Simulation summary

Crystal  Symmetry  System  Theory  Result
monoclinic Hf5In2  C2/m, No. 12  -  OFR2  DOS within ~0.2 eV of E_F 0.914 states/eV per atom
half-Heusler MgPtSn  -  neutral Pt vacancy, 24-atom host supercell, chemical potentials taken from the elemental phases  SevenNet-0 (machine-learned potential)  defect formation energy 1.97 eV